LiCa2AgCl6 in R3, -1% biaxial strain in the (0001) plane / HSE06 / lattice constant a 6.754 Å / lattice constant c 18.81 Å / density 2.732 g/cm³ / mean distance to the nearest neighbour 2.622 Å / shortest distance from Cl to its first shell of neighbours 2.527 Å / longest distance from Cl to its first shell of neighbours 2.959 Å
PbCoRuO<sub>6</sub> in P312, ε_[0001] = -1.5%, uniaxial / r2SCAN / lattice constant a 5.053 Å / lattice constant c 4.825 Å / density 7.209 g/cm³ / mean distance to the nearest neighbour 1.926 Å / shortest distance from Ru to its first shell of neighbours 1.912 Å / longest distance from Ru to its first shell of neighbours 1.912 Å